rhombohedral AlGa2B2As5 (R3m)
functional: PET-OMat-S (machine-learned potential)
bulk modulus K: 78 GPa

Sc5Ga3N8 (R-3m)
functional: DFT (PBEsol)
formation enthalpy: -1.3 eV/atom